Simulation summary

When Al2FeBr8 (C2/m, no. 12) is calculated with r2SCAN+U+rVV10, the Bader partial charge averaged over Fe sites is 1.25 e, the Bader partial charge averaged over Al sites is 2.36 e and the Bader partial charge averaged over Br sites is -0.75 e.

We ran r2SCAN+rVV10 on AcK2CsCl6 (P21/c, no. 14) and found that its Bader partial charge averaged over Cs sites is 0.88 e, its Bader partial charge averaged over K sites is 0.87 e, its Bader partial charge averaged over Ac sites is 2.26 e and its Bader partial charge averaged over Cl sites is -0.81 e.

We ran r²SCAN on HfCrPtO6 (P42nm, no. 102) and found that its Bader partial charge averaged over Pt sites is 1.73 e, its Bader partial charge averaged over Cr sites is 2.07 e, its Bader partial charge averaged over Hf sites is 2.74 e and its Bader partial charge averaged over O sites is -1.09 e.

We ran r2SCAN+rVV10 on La3CBr5 (P-1, no. 2) and found that its Bader partial charge averaged over La sites is 1.70 e, its Bader partial charge averaged over C sites is -1.43 e and its Bader partial charge averaged over Br sites is -0.73 e.

We ran r²SCAN on UAlNaO5 (C2/c, no. 15) and found that its Bader partial charge averaged over Na sites is 0.90 e, its Bader partial charge averaged over Al sites is 2.56 e, its Bader partial charge averaged over U sites is 3.07 e and its Bader partial charge averaged over O sites is -1.31 e.

When GaKPo2 (I4/mcm, no. 140) is calculated with r2SCAN+rVV10, the Bader partial charge averaged over K sites is 0.78 e, the Bader partial charge averaged over Ga sites is 0.53 e and the Bader partial charge averaged over Po sites is -0.65 e.

When Ba3SeS2 (Immm, no. 71) is calculated with r2SCAN+rVV10, the Bader partial charge averaged over Ba sites is 1.45 e, the Bader partial charge averaged over Se sites is -1.43 e and the Bader partial charge averaged over S sites is -1.47 e.

When MnMoW2B4 (Pmm2, no. 25) is calculated with r²SCAN, the Bader partial charge averaged over W sites is 0.82 e, the Bader partial charge averaged over Mo sites is 0.74 e, the Bader partial charge averaged over Mn sites is 0.75 e and the Bader partial charge averaged over B sites is -0.78 e.

We ran r²SCAN on AlHf2N (R-3m, no. 166) and found that its Bader partial charge averaged over Hf sites is 1.44 e, its Bader partial charge averaged over Al sites is -0.91 e and its Bader partial charge averaged over N sites is -1.98 e.

When Mn2Tl3Se4 (C2/c, no. 15) is calculated with r2SCAN+rVV10, the Bader partial charge averaged over Tl sites is 0.55 e, the Bader partial charge averaged over Mn sites is 1.07 e and the Bader partial charge averaged over Se sites is -0.95 e.

When UTl3Se4 (P2/c, no. 13) is calculated with r2SCAN+rVV10, the Bader partial charge averaged over Tl sites is 0.56 e, the Bader partial charge averaged over U sites is 1.96 e and the Bader partial charge averaged over Se sites is -0.91 e.

We ran r²SCAN on Cr2HgBaO8 (R-3, no. 148) and found that its Bader partial charge averaged over Ba sites is 1.69 e, its Bader partial charge averaged over Hg sites is 1.30 e, its Bader partial charge averaged over Cr sites is 2.16 e and its Bader partial charge averaged over O sites is -0.91 e.

When Pd12ScY3 (P4/mmm, no. 123) is calculated with r²SCAN, the Bader partial charge averaged over Y sites is 1.73 e, the Bader partial charge averaged over Sc sites is 1.67 e and the Bader partial charge averaged over Pd sites is -0.57 e.

When Al2Mg3Sc2 (Cmmm, no. 65) is calculated with r²SCAN, the Bader partial charge averaged over Sc sites is 1.22 e, the Bader partial charge averaged over Mg sites is 0.15 e and the Bader partial charge averaged over Al sites is -1.43 e.

We ran r²SCAN on Sc6Sn2As (P-62m) and found that its Bader partial charge averaged over Sc sites is 1.24 e, its Bader partial charge averaged over Sn sites is -2.45 e and its Bader partial charge averaged over As sites is -2.51 e.

When Ag2NiLa5 (Pbam, no. 55) is calculated with r²SCAN, the Bader partial charge averaged over La sites is 0.99 e, the Bader partial charge averaged over Ni sites is -1.64 e and the Bader partial charge averaged over Ag sites is -1.65 e.

We ran r²SCAN on In5Gd3 (Cmcm, no. 63) and found that its Bader partial charge averaged over Gd sites is 1.35 e and its Bader partial charge averaged over In sites is -0.81 e.

We ran r²SCAN on PtIrRh6 (P4/mmm, no. 123) and found that its Bader partial charge averaged over Rh sites is 0.08 e, its Bader partial charge averaged over Ir sites is -0.14 e and its Bader partial charge averaged over Pt sites is -0.34 e.

We ran r²SCAN on strontium monoaluminate (Ama2, no. 40) and found that its Bader partial charge averaged over Sr sites is 1.67 e, its Bader partial charge averaged over Al sites is 2.56 e and its Bader partial charge averaged over O sites is -1.70 e.

When PtNb2Ti3 (Cmmm, no. 65) is calculated with r²SCAN, the Bader partial charge averaged over Ti sites is 1.05 e, the Bader partial charge averaged over Nb sites is -0.55 e and the Bader partial charge averaged over Pt sites is -2.03 e.

We ran r²SCAN on NiCo14Fe (Amm2, no. 38) and found that its Bader partial charge averaged over Fe sites is 0.35 e, its Bader partial charge averaged over Co sites is -0.01 e and its Bader partial charge averaged over Ni sites is -0.25 e.

We ran r²SCAN on Ru3Ta (I4/mmm, no. 139) and found that its Bader partial charge averaged over Ta sites is 1.41 e and its Bader partial charge averaged over Ru sites is -0.47 e.

We ran r²SCAN on GaHfSbO6 (P42nm) and found that its Bader partial charge averaged over Ga sites is 2.06 e, its Bader partial charge averaged over Hf sites is 2.77 e, its Bader partial charge averaged over Sb sites is 3.10 e and its Bader partial charge averaged over O sites is -1.32 e.

When PbS (P21/m) is calculated with r2SCAN+rVV10, the Bader partial charge averaged over Pb sites is 0.98 e and the Bader partial charge averaged over S sites is -0.98 e.